TASK run on TlSnGaF6 (space group P3) (remark: doubtful) finished: directionally averaged hole effective mass (harmonic mean) = 3.732 m0
r²SCAN run on cubic perovskite BaNbO3 (space group Pm-3m) finished: ΔH_f = -3.12 eV per atom
r2SCAN+D3(BJ) run on As₂CuO₂Y₂Zn (space group P-4m2) finished: average volume per atom = 16.5 Å3/atom
PBEsol run on Al₂Bi₃Ga₃Sb₂ (space group C2), +1.6% equibiaxial strain in (001) finished: lowest zone-center optical phonon frequency (negative if imaginary) = 49.80 cm⁻¹
r²SCAN run on MgP2O6 (space group P-31m) finished: average electron effective mass = 0.46 m0
PBEsol+DMFT run on BaO₃Ti (space group R-3) finished: maximum dynamically screened moment of a d shell in the paramagnetic state = 0.000 Bohr magnetons, maximum short-time (τ = 0) d-shell moment = 1.176 Bohr magnetons
SCAN run on CuLuY₂ (space group P4/mmm) finished: computed band gap = 0.00 eV
PET-MAD-S 1.6 (machine-learned potential) run on C₃GeSi₂SnTa (space group Cm) finished: lowest zone-center optical phonon frequency (negative if imaginary) = 121.3 cm⁻¹
PET-OMat-S (machine-learned potential) run on B₂CrV (space group Amm2), at 10 GPa finished: lowest zone-center optical phonon frequency (negative if imaginary) = 295.8 cm⁻¹
RS-DDH run on NaAg2GaCl6 (space group R3), on the lattice of NaAg2InCl6 finished: computed band gap = 4.52 eV
HSE06 run on SrCaS2 (space group P4/mmm), +3% biaxial strain in the (001) plane, other dimensions held finished: computed minimum direct band gap = 3.490 eV
r²SCAN run on Bi₂O₆Ra (space group P-31m) (remark: without LO-TO splitting) finished: top zone-centre optical mode = 572 cm⁻¹
optB86b-vdW run on CuNi2Si (space group P4/mmm) finished: density of electronic states g(E) within roughly 0.4 eV on either side of the Fermi level = 0.513 states/eV per atom
HSE06 run on Cu₂NiO₄Zr (space group P2/m) finished: computed band gap = 3.10 eV
r²SCAN run on As₆Ga₄In₃N (space group Cm) finished: average volume per atom = 23.0 Å3/atom
HSE06 run on CoNb₂ (space group I4/mmm) (remark: without LO-TO splitting) finished: top zone-centre optical mode = 224 cm⁻¹
LDA run on S₃TeVZr (space group P3m1), lattice fixed to that of HfZrS₃Te finished: net magnetization = 0.20 μB/atom
PBEsol run on BaHSbZn (space group P3m1) finished: average volume per atom = 22.4 Å3/atom
PBEsol run on Ga₃Si₄Zn (space group Imm2) finished: lowest zone-center optical phonon frequency (negative if imaginary) = 22.21 cm⁻¹
WC run on HfMoN (space group P4/nmm) finished: average volume per atom = 12.9 Å3/atom
PBEsol run on LiVOsGe (space group F-43m) finished: isotropic aggregate V_P = 5.502 km/s, transverse acoustic velocity v_T in polycrystalline form = 2.883 km/s, θ_D^el = 409.3 K
r²SCAN run on NaInSnO4 (space group I-4) (remark: without LO-TO splitting) finished: top zone-centre optical mode = 731 cm⁻¹
SevenNet-0+D3(BJ) (machine-learned potential) run on Cl₆KMgP (space group P312), ε_biax = +3.6% in the (10-10) plane, all other strains zero finished: strain-induced change in total energy = -45.05 meV atom⁻¹, ⟨σ_∥⟩ (tension positive) = 0.164 GPa
HSE06 run on AlAsPTl (space group P3m1) finished: computed band gap = 0.47 eV
r2SCAN+rVV10 run on CaO₈SrW₂ (space group I-4) finished: average volume per atom = 13.6 Å3/atom
OFR2 run on Ag2Al2SSe3 (space group C2), +1.2% uniaxial strain along [100] finished: computed band gap = 1.55 eV
PBEsol run on MoNi₂W (space group Pm) finished: average volume per atom = 12.8 Å3/atom
MACE-MPA-0 (machine-learned potential) run on Ge₂SSe₃Sn₂ (space group R3m), -0.75% [11-20] uniaxial strain finished: strain-induced change in total energy = 0.106 meV atom⁻¹, uniaxial tensile stress (negative in compression) = -0.204 GPa
optB86b-vdW run on AgInMgSn (space group P3m1) finished: average volume per atom = 24.6 Å3/atom
r²SCAN run on CoSiTi (space group P4/nmm), at 5 GPa (remark: without LO-TO splitting) finished: top zone-centre optical mode = 447 cm⁻¹
r²SCAN run on Al₃In₂P₄Sb (space group R3m), -1% equibiaxial strain in (11-20) finished: computed band gap = 0.84 eV
PET-OMAD-S (machine-learned potential) run on NbSi₆TiW (space group P2) (remark: without LO-TO splitting) finished: top zone-centre optical mode = 400 cm⁻¹